Q: What does AM05 give for LaCu2ZnHg [F222] (remark: doubtful: it includes the strain energy of another functional's geometry)?
A: The energy of mixing ΔE_mix (reference states: LaCu2Zn2 and LaCu2Hg2, both in space group I4/mmm) is 4.671 meV atom⁻¹.